Computed values

According to PBEsol, a neutral Co vacancy (VCo) (6-fold site) in cubic Co<sub>7</sub>Ti<sub>4</sub>Ge<sub>6</sub> (Im-3m) (34-atom cell) has a density of states within about 0.4 eV of the Fermi level of 0.816 states/eV per atom. At the PBEsol level, a Sc dopant on a Co site (ScCo) in tetragonal ZrCo<sub>2</sub>Si<sub>2</sub> (I4/mmm) (1 in 10) shows a density of states within about 0.4 eV of the Fermi level of 0.567 states/eV per atom. At the r²SCAN+D3(BJ) level, a Cu dopant on a Ti site (CuTi) (15-fold site) in hexagonal Ti<sub>5</sub>Ge<sub>3</sub> (P6<sub>3</sub>/mcm) (1 in 20) shows a density of states within about 0.4 eV of the Fermi level of 0.636 states/eV per atom. At the r²SCAN+rVV10 level, Mn substituting for V in Nb2VAu2 (I4/mmm) (1 in 5) shows a density of states within about 0.4 eV of the Fermi level of 0.643 states/eV per atom.